First-principles data

Within PBEsol, Ca3YHf2As6 (C2/m) is found to have an elastic Debye temperature θ_D of 302.4 K.

Within PBEsol, AlCo2W (P4/mmm) is found to have an elastic Debye temperature θ_D of 515.9 K.